Simulation summary

Ca$_{4}$AsSbO [No. 107], under biaxial strain of +0.8% in the (100) plane by MACE-MPA-0 (machine-learned potential) → volume 25 Å³/atom